Calculated properties

Crystal	System	Theory	Remark	Log10 of the uptake rate on W(110) over that on Si3N4 (150 °C)	Log10 of the uptake rate on W(110) over that on Si3N4 (250 °C)	Log10 of the uptake rate on W(110) over that on Si3N4 (350 °C)
bare W(110) versus amorphous Si3N4 with surface densities of 4.3 nm⁻² NH2 and 4.3 nm⁻² NH	initial uptake of tetrakis(dimethylamido)hafnium after the inhibitor (dimethylamino)trimethylsilane (100 Pa; a full layer wherever it stays), precursor partial pressure 10 Pa	transition-state theory on optB88-vdW//r2SCAN+rVV10 (no better than guessing on published processes)	r2SCAN+rVV10 missed its lab check on sticking probabilities; first steps on ideal surfaces, not a film's selectivity; one patch of a glass that a learned potential made; the slab has a lower form; this approach missed its lab check on selectivity; uptake on W(110) may be too high	-10.7	-9.0	-7.6